Crystal, Case, Functional, Remark, q_Bader(attacked La) [e], Leaving O Bader charge [e], Bader charge on the O atom of the molecule [e], net Bader charge on the transferring H [e]
amorphous La2O3, "reaction La-O + H2O → La-OH + H-O of one molecule with one La-O bond, at one 2.45 Å bond picked for a low transition state, with the attacked La bonded to 6 O, and the leaving O to 4 La at angles of 91°, 102° and 152° to the bond, in the product", r²SCAN+rVV10, a learned potential made the glass; other bonds change too; the attacked bond doesn't fully break, 2.13, -1.40, -1.37, 0.62